First-principles data

Calculations on W2Mo3Se2S8 (P3m1) with r2SCAN+D4 yield an average volume per atom of 18.7 A^3/atom.
Calculations on NaBaOs4P4 (Cmmm) with DFT (r2SCAN) yield an average volume per atom of 19.5 A^3/atom.
Calculations on Ba2PdHg (Fm-3m) with DFT (r2SCAN) yield an average volume per atom of 32.4 A^3/atom.
With r2SCAN+rVV10, we obtain for Li2CeP2 (P-3m1) an average volume per atom of 19.7 A^3/atom.